formula & space group & system & method & remark & eigenvalue of A(²⁹Si) closest to zero [MHz] & ²⁹Si hyperfine parameter A$_2$ (principal values ordered by magnitude) [MHz] & largest-magnitude principal value of the ²⁹Si hyperfine tensor [MHz] \\
\hline
quartz (SiO$_2$) & P3$_2$21 & substitutional Ga impurity at the Si site next to the Na interstitial, charge +1, spin 1/2, about C1 symmetry, nucleus: Si with 4 O at 1.60 to 1.62 Å, 3.68 Å from the atom with the most spin & DFT-HSE06 & HSE06, which gave the structure, may spread the hole too far; the isotropic part lacks core polarization & 2.96 & 3.49 & 3.95 \\
4H-SiC & P6$_3$mc & substitutional B impurity at the C site next to the F interstitial, 4H polytype, charge -1, spin 1/2, on the quasi-cubic site of C, about Cs symmetry, nucleus: Si with 1 F at 1.88 Å, 3 C at 1.88 to 1.94 Å and 1 B at 2.03 Å, 2.03 Å from the atom with the most spin, mean of 2 alike & DFT-HSE06 & this charge is never the stable one; the isotropic part lacks core polarization & -51.2 & -51.3 & -89.5 \\